First-principles data

| Crystal | Space group | Functional | Compression modulus [GPa] | lab value |
|---|---|---|---|---|
| Co2Al9 | P2_1/c | DFT-r2SCAN | 116 | - |
| Mg2CrWO6 | P1 | r2SCAN+U | 196 | - |
| Zr8Sn | I4/mmm | DFT-r2SCAN | 98 | - |
| HfTaSe4 | P2/m | r2SCAN+D4 | 35 | - |
| KCa11Sb6 | P4/nmm | r2SCAN+rVV10 | 34 | - |
| Mg5Al2Te8 | I-4m2 | r2SCAN+rVV10 | 34 | - |
| strontium chromite (SrCrO3) | P4/mmm | DFT-r2SCAN | 190 | SrCrO3 (perovskite, Pm-3m): bulk modulus = 178 GPa (298 K, high-pressure x-ray diffraction) |
| Cs3Ca2Cl7 | I4/mmm | r2SCAN+rVV10 | 24 | - |